sX-LDA predicts that Al4P2AsSb in P-4m2 has a calculated VBM–CBM gap of 1.03 eV.
r²SCAN predicts that CdP4Zn in No. 7 has a calculated VBM–CBM gap of 1.63 eV.
B3LYP gives AlAu2BSe4 in No. 82 a calculated VBM–CBM gap of 1.59 eV.
HSE06+D3(BJ) predicts that AgBrCl in No. 11 (uniaxial strain ε = +1% along [010]) has a calculated VBM–CBM gap of 0.00 eV.